Within LAK on r2SCAN geometries, an O atom (bonded to 1 In, 2 Ga and 1 Zn; 2.78 Å from the defect) at an O vacancy holding one H (charge -1; as H on metal; the missing O was bonded to 2 Ga and 1 Zn; nearest metals Ga at 1.6 Å, Zn at 1.7 Å, Ga at 2.1 Å, Ga at 3.1 Å and Zn at 3.5 Å) in a-InGaZnO4 model prepared by cooling at 3 K/ps (remark: such values missed their lab check; a learned potential made the glass; it may ionize in a larger cell; metals trap two of the electrons, and in HSE06 such forms are almost never as stable as charge +1) is found to have a ¹⁷O quadrupole coupling constant (C_Q) of 2.50 MHz.